Calculated properties

According to PBE+D3(BJ), In2GaP2Sb (P3m1) (+4.5% shear strain between [0001] and [11-20]) has a strain-induced change in total energy of 4.025 meV atom⁻¹ and a σ_shear of 1.058 GPa. At the MACE-MPA-0 (machine-learned potential) level, AlGa2InO6 (R3) (-0.5% (0001) biaxial strain) shows a strain-induced change in total energy of 0.608 meV atom⁻¹ and a mean in-plane stress σ∥ (positive = tensile) of -1.957 GPa. According to PET-OMAD-S (machine-learned potential), C2N3Nb3Zr2 (Cm) (+4.5% uniaxial strain parallel to [100]) has a strain-induced change in total energy of 19.85 meV atom⁻¹ and a uniaxial stress (+ tensile, − compressive) of 12.52 GPa. At the MACE-MPA-0 (machine-learned potential) level, BaPbZr2O6 (Pmm2) (-1.5% biaxial strain in the (100) plane) shows a strain-induced change in total energy of 6.207 meV atom⁻¹ and a mean in-plane stress σ∥ (positive = tensile) of -4.524 GPa.